| Crystal | Symmetry | Case | Method | Remark | Result |
|---|---|---|---|---|---|
| Si7CGe6 | No. 160 | - | r2SCAN | - | density of states within about 0.4 eV of the Fermi level 0.057 states/eV per atom |
| molybdenum mononitride | No. 194 | - | WC | - | density of states within about 0.4 eV of the Fermi level 0.424 states/eV per atom |
| W2RuIrO8 | No. 35 | neutral O vacancy (VO) (site 1 of 4), 24-atom cell | PBE | doubtful | density of states within about 0.4 eV of the Fermi level 0.378 states/eV per atom |
| Ti3Ta3Al2C4 | No. 164 | - | PBE | - | density of states within about 0.4 eV of the Fermi level 0.306 states/eV per atom |
| Ta3TiC4 | No. 65 | - | PBEsol | - | density of states within about 0.4 eV of the Fermi level 0.306 states/eV per atom |
| Cu | Fm-3m | - | LDA | - | density of states within about 0.4 eV of the Fermi level 0.283 states/eV per atom |
| LaAgPbSb | No. 129 | Au incorporated on the Ag sublattice (AuAg), 1 in 8 | WC | - | density of states within about 0.4 eV of the Fermi level 0.562 states/eV per atom |
| Nb4S3Se5 | P3m1 | Br substituting for Se (site 5 of 5), 1 in 15 | PBE+D3(BJ) | doubtful | density of states within about 0.4 eV of the Fermi level 0.683 states/eV per atom |
| Hf2Ti6C5 | No. 166 | - | WC | - | density of states within about 0.4 eV of the Fermi level 0.491 states/eV per atom |
| half-Heusler MgCuBi | - | Sn incorporated on the Bi sublattice (SnBi), 1 in 8 | PBE | - | density of states within about 0.4 eV of the Fermi level 0.217 states/eV per atom |
| ordered Ge1.5Si1.5C | No. 156 | Al incorporated on the Ge sublattice (AlGe) (next to 1 Ge and 3 Si), 1 in 12 | vdW-DF-cx | - | density of states within about 0.4 eV of the Fermi level 0.155 states/eV per atom |
| ZrSeTe | No. 187 | - | PBE+D3(BJ) | - | density of states within about 0.4 eV of the Fermi level 0.548 states/eV per atom |
| SrTl | No. 123 | Ba incorporated on the Sr sublattice (BaSr), under +2.4% of biaxial strain in the (001) plane, 1 in 16 | PBE | - | density of states within about 0.4 eV of the Fermi level 0.578 states/eV per atom |
| shandite-type Ni3Sn2S2 | R-3m | Te substituting for S, 1 in 8 | PBEsol | doubtful | density of states within about 0.4 eV of the Fermi level 0.499 states/eV per atom |
| SnO | - | F substituting for O in a sheet, 12.5% F | PBE | - | density of states within about 0.4 eV of the Fermi level 0.262 states/eV per atom |
| NbV3Se8 | No. 12 | - | optB88-vdW | - | density of states within about 0.4 eV of the Fermi level 0.599 states/eV per atom; spin polarisation near the Fermi level 54.67 %; largest spin moment on one atom 1.474 μB |
| ordered PtSe1.5Te0.5 | No. 156 | I incorporated on the Se sublattice (ISe) (site 2 of 3), 16.7% I | LDA | - | density of states within about 0.4 eV of the Fermi level 0.410 states/eV per atom |
| ZrNb2 | P-6m2 | - | optB88-vdW | - | density of states within about 0.4 eV of the Fermi level 1.258 states/eV per atom |
| AgAl | No. 59 | under -1.2% of biaxial strain in the (010) plane | PBE | - | density of states within about 0.4 eV of the Fermi level 0.275 states/eV per atom |
| MoReS3Te | No. 156 | - | PBEsol | - | density of states within about 0.4 eV of the Fermi level 0.325 states/eV per atom |
| gallium arsenide | No. 164 | neutral As vacancy (VAs), 36-atom cell | PBE | - | density of states within about 0.4 eV of the Fermi level 0.435 states/eV per atom |
| Re3Ir | No. 139 | neutral Ir vacancy (VIr), 32-atom cell | PBEsol | - | density of states within about 0.4 eV of the Fermi level 0.781 states/eV per atom |
| NbRu3 | P4/mmm | Cu substituting for Ru (site 2 of 2), under -1.6% of biaxial strain in the (001) plane, 4.17% Cu | PBEsol | - | density of states within about 0.4 eV of the Fermi level 1.013 states/eV per atom |
| L12 AlCu3 | - | - | PBE | - | density of states within about 0.4 eV of the Fermi level 0.304 states/eV per atom; Drude plasma energy (mean over directions) 8.794 eV; resistivity times mean free path, ρλ (mean over directions) 7.115 10⁻¹⁶ Ω m²; energy of mixing from Cu and Al in the Fm-3m structure -179.9 meV/atom |
| AgCdSb | No. 216 | - | PBEsol | - | density of states within about 0.4 eV of the Fermi level 0.328 states/eV per atom |
| NiCuAl2 | No. 123 | neutral Cu antisite on the Ni site (CuNi), 32-atom cell | AM05 | - | density of states within about 0.4 eV of the Fermi level 0.229 states/eV per atom |
| ZrTiN2 | R-3m | Mo substituting for Ti, 1 in 7 | PBE | - | density of states within about 0.4 eV of the Fermi level 0.416 states/eV per atom |
| Lu2CoAl8 | Cmmm | La substituting for Lu, 1 in 6 | PBE | - | density of states within about 0.4 eV of the Fermi level 0.309 states/eV per atom |
| TaNbCN | No. 25 | Ge incorporated on the C sublattice (GeC) (next to 2 Nb and 4 Ta), 1 in 8 | r2SCAN | - | density of states within about 0.4 eV of the Fermi level 0.518 states/eV per atom |
| Ti2CGe MAX phase | P63/mmc | - | vdW-DF-C09 | - | density of states within about 0.4 eV of the Fermi level 0.423 states/eV per atom |
| CsSeO4 | I41/amd | - | r2SCAN | - | density of states within about 0.4 eV of the Fermi level 0.807 states/eV per atom |
| B2 ZrRu | Pm-3m | - | PBE | - | density of states within about 0.4 eV of the Fermi level 0.331 states/eV per atom |